Calculated properties

Formula & Space group & System & Theory & E_vac − E_CBM [eV] \\
\hline
Na(H3PO4)(H2PO4) & P21/c & (10-2) surface, ending in H over H and O, from the bulk band edges & DFT-HSE06 & 1.5 \\